Computed values

Within ωB97M(2) with measured sublimation enthalpies, the reaction 2 WOF4(g) + B2H6(g) → W(s) + WO2F2(g) + 2 BF3(g) + 3 H2(g) (remark: the same calculation in ωB97M-V missed its lab check) is found to have a ΔrH(298 K) of -3.66 eV.